Within r2SCAN with HSE06 band edges, a WC/diamond(001) stack (remark: this method failed its lab check) is found to have an n-type SBH of 3.48 eV and a p-type SBH of 1.82 eV.

monolayer WSi₂N₄ on a Fe(100) electrode was studied in r2SCAN+rVV10 with HSE06 band edges (remark: this method failed a lab check: a barrier's change between two contacts, against spectra), where its n-type SBH equals 0.211 eV and its p-type SBH equals 2.484 eV.

orthorhombic Pd₇Se₄(110) on top of tetragonal Ba₂CaWO₆(101) was studied in r2SCAN+rVV10 with HSE06 band edges (remark: this method failed a lab check: a barrier's change between two metals on one substrate), where its n-type SBH equals 2.11 eV and its p-type SBH equals 2.13 eV.

Zr(0001)/CaF₂(110) (fluorite structure) was studied in r2SCAN+rVV10 with HSE06 band edges, where its n-type SBH equals 2.85 eV.

Fm-3m Au(111) on R3m GeTe(11-20) was studied in r2SCAN+rVV10 with HSE06 band edges (remark: this method failed a lab check: a barrier's change between two metals on one substrate), where its n-type SBH equals 0.68 eV.

cubic ZrRu(110) on top of rhombohedral CuRhO₂(101̄4) was studied in r2SCAN+rVV10 with HSE06 band edges (remark: this method failed a lab check: a barrier's change between two metals on one substrate), where its n-type SBH equals 1.06 eV and its p-type SBH equals 1.23 eV.

Within r2SCAN with hybrid band edges, the interface between a-Ga₀.₇Zr₀.₃O₁.₆₅ and Ge (remark: a learned potential made the glass; this method failed its lab check) is found to have a CBO (barrier for electrons) of 1.096 eV and a VBO (barrier for holes) of 3.588 eV.

ScIn3 on Si(111) was studied in r2SCAN with HSE06 band edges (remark: this method failed its lab check), where its n-type SBH equals 0.31 eV and its p-type SBH equals 0.80 eV.